DFT results

| formula | symmetry | case | theory | work function [eV] |
|---|---|---|---|---|
| rhombohedral AuPd2Si4(11-20) slab | R-3m | 9.7 Å film | r2SCAN+SOC | 4.59 |
| tetragonal Ir4Ti4Zr5(101) slab | I4/m | 11.9 Å film | MS1 | 3.51 |